Compound	Space group	Theory	Computed E_g [eV]
C6H4BrNO2	P21/c	DFT-HSE06	4.30
silver manganese chloride Ag2MnCl6	R-3, rhombohedral	DFT-HSE06	1.34
BaSrMgNbO6	F-43m, cubic	DFT-HSE06	0.00
KBaTaO4	I4mm	DFT-HSE06	3.52
Tl2Cu(SeO3)2	C2/m, monoclinic	r2SCAN+U+rVV10	1.58
K2CaCu6O2(AsO4)4	C2, monoclinic	DFT-HSE06	3.51
C6H8F12N4Ta2	P21/c, monoclinic	r2SCAN+rVV10	4.03
Yb2Pt(BO3)2	P-1	DFT-r2SCAN	0.00